r2SCAN meta-GGA predicts that K2Ag2TeO6 in C2/m has an average net Bader charge per K atom of 0.86 e, an average net Bader charge per Ag atom of 0.93 e, an average net Bader charge per Te atom of 3.34 e and an average net Bader charge per O atom of -1.15 e.
r2SCAN meta-GGA predicts that Ti<sub>2</sub>SbP in #160 has an average net Bader charge per Ti atom of 1.38 e, an average net Bader charge per Sb atom of -1.03 e and an average net Bader charge per P atom of -1.74 e.